Simulation summary

a-InGaZnO (In:Ga:Zn = 3:2:1), O atom (bonded to 2 In and 1 Ga; to 3 In and 1 Ga without the defect; 2.12 Å from the defect) at an O vacancy (charge +2; the missing O was bonded to 2 In, 1 Ga and 1 Zn; nearest metals In at 2.4 Å, In at 2.5 Å, Ga at 2.6 Å, Zn at 2.9 Å and Zn at 3.0 Å) by LAK on r2SCAN geometries (remark: such values missed their lab check; a learned potential made the glass) → ¹⁷O C_Q 5.17 MHz
amorphous ternary oxide containing indium and gallium in a mole ratio of 1 to 2, O atom (bonded to 3 In and 1 Ga; 3.03 Å from the defect) at an O vacancy (charge +2; the missing O was bonded to 2 In and 1 Ga; nearest metals Ga at 2.2 Å, In at 2.5 Å, Ga at 2.5 Å, In at 2.9 Å and In at 3.5 Å) by HSE06 on r2SCAN geometries (remark: such values missed their lab check; a learned potential made the glass) → ¹⁷O C_Q 2.69 MHz
amorphous ternary oxide containing gallium and zinc in a mole ratio of 1 to 5, O atom (bonded to 1 Ga and 3 Zn; 3.64 Å from the defect) at interstitial H (charge +1; as a hydroxyl; nearest metals Zn at 2.5 Å, Zn at 2.5 Å, Zn at 2.6 Å, Zn at 2.8 Å and Zn at 2.9 Å) by HSE06 on r2SCAN geometries (remark: such values missed their lab check; a learned potential made the glass; includes a lasting rearrangement of the glass; the sign means little, as η is near 1) → ¹⁷O C_Q 3.48 MHz
amorphous ternary oxide containing indium and zinc in a mole ratio of 1 to 2, O atom (bonded to 4 Zn; 3.85 Å from the defect) at interstitial H (charge -1; as a hydroxyl; nearest metals Zn at 2.2 Å, Zn at 2.4 Å, Zn at 2.5 Å, Zn at 2.5 Å and Zn at 2.6 Å) by LAK on r2SCAN geometries (remark: such values missed their lab check; a learned potential made the glass; it may ionize in a larger cell; metals trap two of the electrons, and in HSE06 such forms are almost never as stable as charge +1; includes a lasting rearrangement of the glass) → ¹⁷O C_Q 1.70 MHz
amorphous ternary oxide containing indium and zinc in a mole ratio of 5 to 1, O atom (bonded to 4 In at 2.11 to 2.31 Å), defect-free quenched configuration #5 by LAK on r2SCAN geometries (remark: such values missed their lab check; a learned potential made the glass) → ¹⁷O C_Q 2.44 MHz
amorphous ternary oxide containing indium and gallium in a mole ratio of 3 to 1, O atom (bonded to 4 In; 3.50 Å from the defect) at an O vacancy holding two H (charge +2; as one H on metal and a hydroxyl; the missing O was bonded to 2 In and 2 Ga; nearest metals Ga at 1.8 Å, In at 2.4 Å, Ga at 2.4 Å, In at 2.4 Å and Ga at 3.4 Å) by HSE06 on r2SCAN geometries (remark: such values missed their lab check; a learned potential made the glass) → ¹⁷O C_Q 3.81 MHz
amorphous In-Ga oxide (In:Ga = 2:1), O atom (bonded to 3 In and 1 Ga; 2.49 Å from the defect) at an O vacancy (charge +2; the missing O was bonded to 4 In; nearest metals In at 1.8 Å, In at 2.3 Å, In at 2.5 Å, In at 2.8 Å and Ga at 3.5 Å) by LAK on r2SCAN geometries (remark: such values missed their lab check; a learned potential made the glass; includes a lasting rearrangement of the glass) → ¹⁷O C_Q 3.07 MHz
a-InGaZnO (In:Ga:Zn = 3:1:1), O atom (bonded to 2 In, 1 Ga and 1 Zn at 1.94 to 2.21 Å), defect-free quenched configuration #5 by LAK on r2SCAN geometries (remark: such values missed their lab check; a learned potential made the glass; the sign means little, as η is near 1) → ¹⁷O C_Q 1.70 MHz